fcc Cu symmetric tilt Σ5 (210)/[001] GB with N solute, substituting for Cu 1.1 Å from the boundary plane, one solute atom per 0.86 nm² by r2SCAN (remark: this method missed its lab check) => segregation energy relative to an interstitial site in bulk Cu (negative = favorable segregation) -0.36 eV
N at the coincidence interface of Cu(111) with Ta-terminated WC-type TaN(0001), most stable interstitial site, one solute atom per 0.66 nm², matched at 4:3 surface cells, rotated by 30°, TaN strained by -0.6% and -0.6% by r2SCAN (remark: not checked against measurements; an idealized interface, with no sites tried inside the TaN) => segregation energy relative to an interstitial site in bulk Cu (negative = favorable segregation) -2.77 eV
O at the Cu(111)/TiN(111) coincidence interface with Ti-terminated TiN, one solute atom per 0.66 nm², matched at 4:3 surface cells, rotated by 30°, TiN strained by -2.4% and -2.4% by r2SCAN (remark: not checked against measurements; an idealized interface, with no sites tried inside the TiN) => segregation energy from interstitial solution in bulk copper to the energetically most favourable site (negative if bound) -3.06 eV